Simulation summary

Mg4PCl5 in P-62m by PET-OMAD-S (machine-learned potential) (remark: without LO-TO splitting) → highest Γ-point phonon frequency 380 cm^-1
F10Ge3Hf in Pmmm, #47 by SevenNet-0 (machine-learned potential) (remark: without LO-TO splitting) → highest Γ-point phonon frequency 511 cm^-1